| compound | functional | remark | E$_{ads}$ (free-atom reference) after it has entered or rearranged the surface [eV] |
|---|---|---|---|
| single Ru adatom on Cu(100) with 0.25 ML Au substituted into the top layer | r2SCAN+rVV10 | this method missed its lab check on metal adatoms; the added element's arrangement is assumed; one such structure, met by chance | -4.564 |